{"compound": "ordered Hf0.5Zr0.5O2", "space_group": "Pc", "system": "Y substituting for Zr, polar orthorhombic phase, Hf and Zr in alternate (001) planes, charge 0, spin 1/2, about C1 symmetry, nucleus: Y with 7 O at 2.15 to 2.38 Å, part of the defect, 2.38 Å from the atom with the most spin", "method": "r²SCAN on HSE06 geometries", "remark": "a lower, rearranged state exists", "integrated spin magnetization in the atom's Voronoi volume [electrons]": -0.002}
{"compound": "hafnium(IV) silicate", "space_group": "I41/amd", "system": "La substituting for Hf next to a H interstitial, charge +1, spin 1/2, about C1 symmetry, nucleus: O with 1 Si at 1.66 Å and 2 Hf at 2.19 to 2.30 Å, 2.24 Å from the atom with the most spin", "method": "DD-PBE0 on HSE06 geometries", "remark": "the defect's images may have set the spin's place", "¹⁷O Fermi contact term [MHz]": -56.6, "uniaxial hyperfine constant b of the oxygen-17 nucleus (A∥ = a + 2b) [MHz]": -59.2, "integrated spin magnetization in the atom's Voronoi volume [electrons]": 0.353}
{"compound": "α-cristobalite SiO2(101) with 4.9 single silanols per nm²", "system": "N atom (in a molecule with no bond to the surface; bonded to 2 C and Mo; one of 4 alike) of intact adsorbed Mo(NMe2)4, coverage 0.61 per nm²", "method": "PBEsol ΔSCF on r²SCAN+rVV10 geometries", "remark": "not checked against measurements", "ΔEB(N 1s) vs. N bonded to 2 C and Mo in gas-phase Mo(NMe2)4 [eV]": 0.05}
{"compound": "clean ruthenium (0001) surface", "system": "ordered monolayer of the thiol C6H5F9S (R-SH → RS* + ½ H2, R = 1H,1H,2H,2H-perfluorohexyl), grafting density 2.27 molecules/nm², 1 per simulation cell", "method": "optB88-vdW on rev-vdW-DF2 geometries", "remark": "not checked against measurements; noisy by about 0.05 eV", "work function of the unfunctionalized surface [eV]": 5.32}
{"compound": "Ta3B4 (tantalum boride)", "space_group": "Immm", "system": "monocrystalline with (010) top facet, current flow in the plane of that facet and normal to [100], zero surface specularity", "method": "r²SCAN + a Boltzmann size-effect model", "remark": "not checked against measurements; its bulk resistivity comes from a calculation that missed its lab check", "ρ_film (5 nm, 295 K) [micro-ohm cm]": 23.6, "ρ_film (10 nm, 295 K) [micro-ohm cm]": 17.5, "ρ_film (20 nm, 295 K) [micro-ohm cm]": 14.3}
{"compound": "BiSbTe3", "space_group": "P2/m", "system": "Sn substituting for Te, ordered alloy, site 2n, 1 × Sb + 2 × Bi at ⟨d⟩ = 3.04 Å, μi = μi(elemental) for every species", "method": "r²SCAN+rVV10 with HSE06 band edges", "remark": "an unsure finite-size correction; not checked against measurements", "defect formation enthalpy with the Fermi energy at midgap [eV]": 1.10, "ground-state defect charge for EF − EV = Eg/2 [e]": -2}
{"compound": "hexagonal gallium mononitride", "system": "Sb substituting for Ga, defect charge +1, spin magnetic moment 1 μB", "method": "r²SCAN", "on-site force constant of Sb along the softest direction [eV/Å²]": 21.1, "on-site force constant of Sb along the intermediate principal axis [eV/Å²]": 21.8, "maximum principal value of the onsite force-constant tensor Φii of the antimony atom [eV/Å²]": 21.8}
{"compound": "step SiH2I2* → SiH2I* + I* on I-precovered CsCl-type RuSi(110) (Ru/Si termination, 5.1 I nm⁻²)", "system": "0.97 nm² of surface per periodic cell", "method": "rev-vdW-DF2", "remark": "the barrier may be too low, as DFT didn't follow the whole path", "d(Si–I) at the transition state for the bond being cleaved [Å]": 3.10, "ν_imag of the transition state (magnitude, slab frozen) [cm⁻¹]": 74, "net QTAIM charge on the adsorbate in the transition state [e]": -0.17, "ZPE difference between transition state and initial state [eV]": -0.06}
{"compound": "wurtzite AlN", "space_group": "P63mc", "system": "Be on Al's site next to Hf on Al's site, charge -1, spin 1/2, about C1 symmetry, nucleus: Al with 4 N at 1.87 to 1.90 Å, 3.35 Å from the atom with the most spin", "method": "r²SCAN on HSE06 geometries", "quadrupole coupling constant CQ(²⁷Al) [MHz]": 2.40, "integrated spin magnetization in the atom's Voronoi volume [electrons]": 0.013}
{"compound": "SiH3CH3* → CH3* + SiH3* on tetragonal MoSi2(112) (Si-terminated) with 1.8 C6H6/nm² preadsorbed", "system": "1.65 nm² of surface per periodic cell", "method": "harmonic transition-state theory on optB88-vdW//rev-vdW-DF2", "remark": "the same calculation in rev-vdW-DF2 missed its lab check on clean surfaces' barriers; an adsorbed state may be short-lived", "lg(k_rev/s⁻¹) at 300 °C, site-normalised, unit coverages": -7.5}
{"compound": "zinc blende carborundum", "system": "Si self-interstitial, 3C polytype, charge +2, spin 1, about C3v symmetry, nucleus: C with 4 Si at 1.87 to 1.91 Å, 4.73 Å from the atom with the most spin, mean of 3 alike", "method": "PBEsol on HSE06 geometries", "remark": "the ground state is unsure; the cell is far too small for this state", "carbon-13 contact hyperfine coupling [MHz]": 9.93, "anisotropic ¹³C HFC A_aniso (A∥ = A_iso + 2A_aniso) [MHz]": 0.02, "integrated spin magnetization in the atom's Voronoi volume [electrons]": 0.006}
{"compound": "Ta dissolved interstitially in a-SiCN:H with 39% H", "system": "in the +1 charge state, mean over the most stable site of each cell", "method": "r²SCAN", "remark": "the glass is a bond-switching model", "net atomic charge of Ta from Bader analysis [e]": 2.25, "total magnetization [μB]": 0.0}